Computed values

α-cristobalite SiO2(101) with single silanols (one OH per surface Si) at 4.9 per nm², reaction O-AlMe(OiPr)* + H → O-Al(OiPr)* + CH4 (ligand's removal by a hydrogen atom; following O-H* + AlMe2(OiPr) → O-AlMe(OiPr)* + CH4; the grafted Al is bonded to one O and one OH of the surface), 1.63 nm² surface cell
functional: r²SCAN+rVV10
remark: not checked against measurements
activation barrier (from the adsorbed state): 0.72 eV
transition-state energy (relative to the separated reactants): 0.66 eV
reverse barrier (from the adsorbed products): 1.79 eV
overall barrier (largest rise from any state to a later one, desorption included): 0.72 eV

otherwise hydrogen-terminated Si(001) 2x1 surface, reaction Ge2H5* → GeH* + GeH4(g) (elimination from an adsorbed fragment; the group's GeH3 leaves with one of its own H atoms) at the two atoms of one dimer (Si-Ge2H5 and Si-H), 2.36 nm² surface cell
functional: ωB97M-V//r²SCAN+rVV10 with a CCSD(T) cluster correction
remark: not checked against measurements; the saddle covers only part of the step
activation barrier (from the start of the path): 1.64 eV
reverse barrier (from an intermediate): 0.16 eV
overall barrier (largest rise from any state to a later one, desorption included): 1.79 eV